Calculated properties

| formula | case | method | remark | photoluminescence linewidth at 0 K for recombination of a valence-band hole with the defect in charge state +3 [eV] |
|---|---|---|---|---|
| m-HfO₂ | tantalum interstitial defect (Taᵢ), total magnetization (μB): 1 for q = +4, 0 for q = +3 | HISS | the spin is unsure; an unsure charge correction; the host also self-traps holes; such values missed their lab check | 0.50 |